Calculated properties

Crystal; System; Method; Remark; Result
thermal ALD of RuAl on Al-terminated RuAl(100) from RuCp2, then Al(C2H5)3; doses: 10 Pa for 2 s then 100 Pa for 10 s, with 5 s purges; a mean-field microkinetic model on rev-vdW-DF2 (worse than guessing on published processes); "this model missed its lab check; the model has no sink for the precursor's carbon, so any that stays limits growth; no growth of RuAl; that may be false, as this functional puts deposition too far uphill; not yet steady"; "net growth per cycle (GPC) of Al at 100 °C 0.095 atoms/nm²; net growth per cycle (GPC) of Ru at 100 °C 0.00 atoms/nm²"
thermal ALD of RhAl on Al/Rh-terminated RhAl(110) from RhCp(CO)2, then Al(CH3)3, then H2; doses: 10 Pa for 2 s then 100 Pa for 10 s then 100 Pa for 10 s, with 5 s purges; a mean-field microkinetic model on optB88-vdW//rev-vdW-DF2 (worse than guessing on published processes); "this model missed its lab check; the model has no sink for the precursor's carbon, so any that stays limits growth; no growth of RhAl, with solid C favoured; that may be false, as this functional puts deposition too far uphill"; "net growth per cycle (GPC) of Al at 100 °C 0.00 atoms/nm²; net growth per cycle (GPC) of Rh at 100 °C 0.00 atoms/nm²"
thermal ALD of CoAl on Al/Co-terminated CoAl(110) from CoCp2, then AlI3, then H2; doses: 10 Pa for 2 s then 100 Pa for 10 s then 100 Pa for 10 s, with 5 s purges; a mean-field microkinetic model on rev-vdW-DF2 (worse than guessing on published processes); "this model missed its lab check; the model has no sink for the precursor's carbon, so any that stays limits growth; by-products leave only because the model's crowding weakens their binding; self-limited growth, with solid C favoured"; "net growth per cycle (GPC) of Al at 400 °C 0.92 atoms/nm²; net growth per cycle (GPC) of Co at 400 °C 0.92 atoms/nm²"
thermal ALD of Al3Ti on Al-terminated Al3Ti(110) from Ti(N(CH3)2)3Cp, then Al(CH3)2Cl, then H2; doses: 10 Pa for 2 s then 100 Pa for 10 s then 100 Pa for 10 s, with 5 s purges; a mean-field microkinetic model on rev-vdW-DF2 (worse than guessing on published processes); "this model missed its lab check; the model has no sink for the precursor's carbon, so any that stays limits growth; saturation is unsure, as dense layers rebuild the surface; no growth of Al3Ti, with solid TiC favoured; that may be false, as this functional puts deposition too far uphill; not yet steady"; "net growth per cycle (GPC) of Al at 200 °C -0.030 atoms/nm²; net growth per cycle (GPC) of Ti at 200 °C 0.00 atoms/nm²"
CpNi(η³-C3H5)/Al(CH₃)₃ thermal ALD process for NiAl on Al/Ni-terminated NiAl(110); doses: 10 Pa for 2 s then 100 Pa for 10 s, with 5 s purges; a mean-field microkinetic model on r²SCAN+rVV10//rev-vdW-DF2 (worse than guessing on published processes); "this model missed its lab check; the model has no sink for the precursor's carbon, so any that stays limits growth; no growth of NiAl, with solid C favoured; that may be false, as this functional puts deposition too far uphill"; "net growth per cycle (GPC) of Al at 100 °C 0.00 atoms/nm²; net growth per cycle (GPC) of Ni at 100 °C 0.00 atoms/nm²; net growth per cycle (GPC) of Al at 200 °C 0.00 atoms/nm²; net growth per cycle (GPC) of Ni at 200 °C 0.00 atoms/nm²"
thermal ALD of CuAl2 on Al-terminated θ-CuAl2(001) from Cu(hfac)(vtms), then Al(CH3)2Cl, then H2; doses: 10 Pa for 2 s then 100 Pa for 10 s then 100 Pa for 10 s, with 5 s purges, hfac: hexafluoroacetylacetonate, vtms: vinyltrimethylsilane, SiC5H12; a mean-field microkinetic model on RPBE//rev-vdW-DF2 (worse than guessing on published processes); "this model missed its lab check; the model has no sink for the precursor's carbon, so any that stays limits growth; saturation is unsure, as dense layers rebuild the surface; no growth of CuAl2, with solid C favoured; that may be false, as this functional puts deposition too far uphill; not yet steady"; "net growth per cycle (GPC) of Al at 200 °C 0.00 atoms/nm²; net growth per cycle (GPC) of Cu at 200 °C 0.00 atoms/nm²"
thermal atomic layer deposition of Al₃Ta on the Al-terminated Al₃Ta(110) surface using TaCp(CO)4 followed by Al(CH₃)₃; doses: 10 Pa for 2 s then 100 Pa for 10 s, with 5 s purges; a mean-field microkinetic model on optB88-vdW//rev-vdW-DF2 (worse than guessing on published processes); "this model missed its lab check; the model has no sink for the precursor's carbon, so any that stays limits growth; the cycles deposit an excess of the co-reactant's metal, with solid C favoured; the co-reactant alone keeps depositing its own metal"; "net growth per cycle (GPC) of Al at 400 °C 2.8 atoms/nm²; net growth per cycle (GPC) of Ta at 400 °C 0.00 atoms/nm²"
thermally activated (plasma-free) ALD of Al₃Sc on Al₃Sc(111) exposing both Al and Sc, exposures in the order ScBr₃, AlCl₃, H₂; doses: 10 Pa for 2 s then 100 Pa for 10 s then 100 Pa for 10 s, with 5 s purges; a mean-field microkinetic model on RPBE//rev-vdW-DF2 (worse than guessing on published processes); "this model missed its lab check; saturation is unsure, as dense layers rebuild the surface; no growth of Al3Sc, with solid ScCl3 favoured; that may be false, as this functional puts deposition too far uphill"; "net growth per cycle (GPC) of Al at 100 °C -0.17 atoms/nm²; net growth per cycle (GPC) of Sc at 100 °C -0.056 atoms/nm²"